Simulation summary

DFT-r2SCAN gives In substituting for Hf in m-HfO2 a no. of unpaired electrons for defect charge +1 of 0.0, a no. of unpaired electrons for defect charge 0 of 1 and a no. of unpaired electrons for defect charge -1 of 0.0.
r2SCAN+rVV10 predicts that a shorted capacitor of polar (Pca21) Hf0.5Zr0.5O2 (001) on Ti-ended TiN(111) and under W(110) (8 cation planes thick, ordered alloy, rock-salt TiN and bcc W strained to fit the film, abrupt single-domain model, polarization counted from cubic fluorite, polarized away from the top interface, planes counted from the interface that the polarization points away from) (remark: not checked against measurements; the film became distorted at an interface) has a polar cation–anion offset (out of plane, cation plane no. 2) of 0.23 Å, a polar cation–anion offset (out of plane, cation plane no. 3) of 0.24 Å, a polar cation–anion offset (out of plane, cation plane no. 4) of 0.24 Å, a polar cation–anion offset (out of plane, cation plane no. 5) of 0.24 Å, a polar cation–anion offset (out of plane, cation plane no. 6) of 0.24 Å and a polar cation–anion offset (out of plane, cation plane no. 7) of 0.16 Å.
r2SCAN+rVV10 predicts that pseudomorphic Ru on Rh(111) has a biaxial misfit strain relative to the film's own hcp (0001) plane (tensile positive) of -0.7 %.
transition-state theory on HSE06-D3(BJ)//r2SCAN+rVV10 predicts that the reaction O-SiH2(NHtBu)* + H2O + H2O → O-SiH2(OH)* + tBuNH2 + H2O (co-reactant's ligand exchange; following O-H* + SiH2(NHtBu)2 → O-SiH2(NHtBu)* + tBuNH2; the grafted Si is bonded to one O of the surface) on hydroxylated (101) surface of α-cristobalite SiO2, 4.9 OH nm⁻², all single silanols (1.63 nm² slab cell) (remark: r2SCAN+rVV10 missed its lab check on barriers; a higher saddle may lie on the way; a lower path may exist; the products lie above the transition state) has a log10 of the rate constant in s⁻¹ from the adsorbed state at 100 °C of -0.9, a log10 of the rate constant in s⁻¹ from the adsorbed state at 200 °C of 1.6, a log10 of the rate constant in s⁻¹ from the adsorbed state at 300 °C of 3.3 and a log10 of the rate constant in s⁻¹ from the adsorbed state at 400 °C of 4.4.
detailed balance with unit sticking on optB88-vdW//rev-vdW-DF2 predicts that SiBrCl3 on the Si-terminated C49-TiSi2(021) surface (a < c < b) (remark: the same calculation in rev-vdW-DF2 missed its lab check on binding energies) has a log10 k_des (s⁻¹) at 200 °C of 11.9, a log10 k_des (s⁻¹) at 300 °C of 12.6 and a log10 k_des (s⁻¹) at 400 °C of 13.1.
DFT-r2SCAN gives interstitial Cl in amorphous In-Zn oxide (In:Zn = 5:1) (at a site where it rests at charge -1 as a chloride ion, with Cl bonded to In at 2.55 Å, In at 2.89 Å, Fermi level at the conduction band minimum, against ½Cl2) (remark: a learned potential made the glass; not checked against measurements; one site in one model) a formation energy of the defect in the -1 charge state of -0.56 eV.
r2SCAN on r2SCAN+rVV10 geometries predicts that a C atom (in CH3; bonded to 3 H, and to Al of the surface) of reacted SiMe4 (split into C3H9Si (on Al and N) and CH3 (on Al)) on clean AlN(10-10) (coverage = 1.08/nm2) (remark: other products may be lower) has a Q_Bader of C (ground state) of -0.68 e, an atoms-in-molecules (AIM) charge on C with the core vacancy present and its charge counted of -1.36 e and a Bader electrons gained by the adsorbate upon core-hole creation (overestimates the charge transfer) of 0.18.
r2SCAN-D4//ωB97X-D3(BJ) predicts that the electron-induced heterolytic cleavage TaCl5(C2H4) → TaCl4(C2H4)⁺ + Cl⁻ in the gas phase (remark: not checked against measurements) has a thermodynamic energy threshold E_thr at 0 K of 7.02 eV.
DFT-r2SCAN gives WSi2 (#139) (C11b crystal, compressed along [100], cell otherwise free to relax) (remark: not checked against measurements; in r2SCAN an instability sets in before the peak) a theoretical compressive strength at the first true-stress peak of 57.4 GPa, a compressive strain (L0 − L)/L0 at the stress peak of 14 % and an ideal strength to Young's modulus ratio of 0.137.
ωB97M-V without VV10//ωB97X-D3(BJ) predicts that gaseous SnH(OMe)2 (name: hydridodimethoxotin) (remark: not checked against measurements) has an electronic contribution to the mean static polarizability of 11.6 Å^3.
r2SCAN+rVV10 gives MoOCl4 adsorbed on TiN(111) covered by a complete O layer continuing the N sublattice, with H on one third of the O atoms (lateral cell area: 0.93 nm²) (remark: not checked against measurements; includes a rearrangement of the surface) a molecular E_ads, negative for exothermic adsorption of -1.99 eV.
HSE06-D3(BJ)//r2SCAN+rVV10 predicts that the reaction Ni(HCOO)* + Cl* → Ni vacancy + NiCl(HCOO)(g) at a top Ni atom (originally bonded to 5 Cl) on (10-14)-oriented NiCl2 surface (lateral cell area of 1.44 nm²) (remark: not checked against measurements) has an etch product desorption energy of 3.05 eV.
optB88-vdW//r2SCAN+rVV10 gives MoO2Cl2 adsorbed on a full inhibitor layer of (dimethylamino)trimethylsilane (bound by SiMe3(NMe2) → SiC5H14N* + ½ H2; 1.9 per nm²), less one molecule per cell, on bare Ru(0001) slab (lateral cell area: 1.57 nm²) (remark: not checked against measurements) a molecular E_ads, negative for exothermic adsorption of -3.13 eV.
harmonic transition-state theory on r2SCAN+rVV10//rev-vdW-DF2 predicts that the H-transfer step from adsorbed CH3C(CH2)OH to the Ir(111) surface, CH3C(CH2)OH* → CH3C(CH)OH* + H* (remark: the same calculation in rev-vdW-DF2 missed its lab check on barriers) has a log10 of the forward rate coefficient in s⁻¹ at 200 °C of 9.2, a log10 of the forward rate coefficient in s⁻¹ at 300 °C of 10.0, a log10 of the forward rate coefficient in s⁻¹ at 400 °C of 10.5, a lg(k_rev/s⁻¹) at 300 °C, site-normalised, unit coverages of 6.9 and a log10 of the reaction probability per gas-surface collision at 300 °C of 0.0.
harmonic transition-state theory on r2SCAN+rVV10//rev-vdW-DF2 gives AlH2(N(CH3)3)(ads) → AlH(N(CH3)3)(ads) + H(ads) on Mo(110) (remark: the same calculation in rev-vdW-DF2 missed its lab check on barriers; no saddle, as the path falls straight to the products; further bonds break past the saddle) a log10 of the forward rate coefficient in s⁻¹ at 200 °C of 13.0, a log10 of the forward rate coefficient in s⁻¹ at 300 °C of 13.0, a log10 of the forward rate coefficient in s⁻¹ at 400 °C of 13.0 and a lg(k_rev/s⁻¹) at 300 °C, site-normalised, unit coverages of 11.1.
DFT-HSE06 predicts that In on W's site in WO3 (P21/c) (remark: the host's gap is unsure) has a trap level Et − Ev (+1/0) of 1.40 eV and a trap depth Ec − Et (+1/0) of 1.72 eV.
r2SCAN with HSE06 band edges gives Pb on a lattice site in cubic diamond (C) (optimal growth conditions for doping, Pb at 0 eV and C at 0.12 eV on a chemical-potential scale where the pure elements are 0) (remark: not converged with the cell's size; not checked against measurements) a formation energy (charge +1, Fermi level at VBM) of 17.00 eV, a formation energy (charge 0, Fermi level at VBM) of 17.56 eV and a defect formation energy with EF halfway between the VBM and CBM of 17.56 eV.
r2SCAN+rVV10 predicts that β-Si3N4(0001) with 6.0 NH2 and 6.0 NH per nm², after adsorbing 2.7 HF per nm² (1.50 nm² cell) has a mean QTAIM (Bader) atomic charge in the starting surface, surface N subsequently bonded to 1 added H of -1.57 e and a ⟨q_Bader⟩ after modification, surface N coordinated by 1 added H of -1.34 e.
r2SCAN ΔSCF on r2SCAN+rVV10 geometries gives an I atom (in a molecule with no bond to the surface; accepting 2 H bonds from O) of intact adsorbed SiH2I2 on a-Al2O3 (7.2 OH/nm²) (coverage = 0.90/nm2) (remark: not checked against measurements; one small patch, and a learned potential made the glass; the surface is metastable, as it has a lower form; partly dissociated, with a bond stretched by over 18%; a bond of the surface opens) an EB(I 3d5/2) − EB(I 3d5/2, I bonded to Si in SiH2I2 gas) of -2.97 eV, an initial-state contribution to the iodine 3d5/2 chemical shift from iodine bonded to silicon in SiH2I2 vapour of -1.84 eV and a final-state contribution to the I 3d5/2 core-level shift relative to I bonded to Si in gas-phase SiH2I2 of -1.13 eV.
PBEsol on HSE06 geometries predicts that Pt substituting for Ga in InGaZnO4 (#10) (Ga and Zn ordered in rows, charge 0, spin 1/2, about Cs symmetry, nucleus: Ga with 5 O at 1.88 to 2.14 Å, 5.46 Å from the atom with the most spin) (remark: the isotropic part lacks core polarization) has an isotropic hyperfine parameter a(⁶⁹Ga) of 22.6 MHz and a Ga-69 dipolar hyperfine constant A_dip (A∥ = A_iso + 2A_dip) of 0.45 MHz.
r2SCAN+rVV10 gives the reaction HfCl3* → HfCl2* + Cl* (further dissociation; following HfCl4 → HfCl3* + Cl*; the grafted Hf is bonded to two Si of the surface) on adsorbate-free Si(100) reconstructed p(2×2) with buckled dimers (1.18 nm² slab cell) a zero-point correction to ΔE_rxn of 0.02 eV.
CCSD(T)//ωB97X-D3(BJ) gives the electron-induced heterolytic cleavage SO2Br → SOBr⁺ + O⁻ in the gas phase (remark: not checked against measurements) a thermodynamic energy threshold E_thr at 0 K of 11.61 eV.
LAK on r2SCAN geometries gives hexagonal GaN (P63mc) with Si substituting for 2.78% of the Ga atoms (1.2×10²¹ cm⁻³) (neutral dopants arranged periodically, fixed undoped r2SCAN cell, without spin-orbit interaction) (remark: the same calculation in HSE06 missed its lab check) a calculated change in the gap between the host-like VBM and CBM on doping of -0.024 eV.
DFT-HSE06 gives P-for-Se substitution in suspended single-layer SnSe with puckered (phosphorene-like) structure a preferred charge state when the Fermi level lies at the middle of the band gap of -1 e, a maximum stable charge state of 1 e and a lowest accessible stable charge state q of -1 e.